Simulation summary

crystal, space group, functional, remark, formation energy [eV/atom]
Zr₃C, P6₃22, PBEsol, -, -0.4
BiAlO₃, R3m, r2SCAN, doubtful: it includes the strain energy of another functional's geometry, -2.3